Cl-terminated Ge(111) (one Cl per surface Ge atom), recoil ejection of Cl from the surface, kick along the outward normal to the Cl atom, which has 1 Cl-Ge bond to the surface and is outermost, 1.25 nm² cell at 0 K
functional: r2SCAN molecular dynamics
remark: this method missed its lab check on differences between elements' cohesive energies
minimum recoil kinetic energy needed to escape the surface: 3.89 eV
E_th(recoil)/E_removal(frozen atoms): 1.11

Si(100)-(2×1):H surface (one H per dimer atom) after substitution of Cl for H at 3.4 sites/nm², recoil ejection of SiCl from the surface, kick along the outward normal to the group SiCl as a whole, which has 3 Si-Si bonds to the surface and whose Si lies 1.96 Å below the highest atom, 1.18 nm² cell at 0 K
functional: r2SCAN molecular dynamics
remark: this method missed its lab check on differences between elements' cohesive energies; the threshold for a recoil of one of its atoms alone could be quite different
minimum recoil kinetic energy needed to escape the surface: 9.70 eV
E_th(recoil)/E_removal(frozen atoms): 1.54

Si0.5Ge0.5(100)-(2×1), with one H on each dimer atom, then modified (H replaced by F: 6.5 per nm²), recoil ejection of SiF3 from the surface, kick along the outward normal to the group SiF3 as a whole, which has 1 Si-Ge bond to the surface and whose Si lies 0.98 Å below the highest atom, 1.22 nm² cell at 0 K
functional: r2SCAN molecular dynamics
remark: not checked against measurements; may be off, as the trajectory didn't conserve energy well; the threshold for a recoil of one of its atoms alone could be quite different
minimum recoil kinetic energy needed to escape the surface: 3.50 eV
E_th(recoil)/E_removal(frozen atoms): 1.24

hydroxylated monoclinic HfO2(-111), with 2.3 terminal OH and 2.3 bridging OH per nm², then modified (OH replaced by Cl: 3.1 per nm²), recoil ejection of Cl from the surface, kick along the outward normal to the Cl atom, which has 2 Cl-Hf bonds to the surface and lies 0.28 Å below the highest atom, 1.31 nm² cell at 0 K
functional: r2SCAN molecular dynamics
remark: not checked against measurements; the fragment may still share charge with the slab where its flight was stopped
minimum recoil kinetic energy needed to escape the surface: 6.55 eV
E_th(recoil)/E_removal(frozen atoms): 1.15

initially bare TiN(100), then modified (added Cl: 11.2 per nm²), recoil ejection of Cl from the surface, kick along the outward normal to the Cl atom, which has 1 Cl-Ti bond to the surface and is outermost, 0.71 nm² cell at 0 K
functional: r2SCAN molecular dynamics
remark: not checked against measurements; the fragment may still share charge with the slab where its flight was stopped
minimum recoil kinetic energy needed to escape the surface: 3.30 eV
E_th(recoil)/E_removal(frozen atoms): 0.94

bare TaC(100) slab, recoil ejection of C from the surface, kick along the outward normal to the C atom, which has 5 C-Ta bonds to the surface and is outermost, 0.79 nm² cell at 0 K
functional: r2SCAN molecular dynamics
remark: not checked against measurements
minimum recoil kinetic energy needed to escape the surface: 8.96 eV
E_th(recoil)/E_removal(frozen atoms): 1.02

bare HfN(100) slab, recoil ejection of N from the surface, kick along the outward normal to the N atom, which has 5 N-Hf bonds to the surface and is outermost, 0.82 nm² cell at 0 K
functional: r2SCAN molecular dynamics
remark: not checked against measurements
minimum recoil kinetic energy needed to escape the surface: 8.93 eV
E_th(recoil)/E_removal(frozen atoms): 1.05

initially bare Cu(111), then modified (added H: 6.1 per nm²), recoil ejection of H from the surface, kick along the outward normal to the H atom, which has 3 H-Cu bonds to the surface and is outermost, 0.66 nm² cell at 0 K
functional: r2SCAN molecular dynamics
remark: this method missed its lab check on differences between elements' cohesive energies
minimum recoil kinetic energy needed to escape the surface: 2.75 eV
E_th(recoil)/E_removal(frozen atoms): 1.01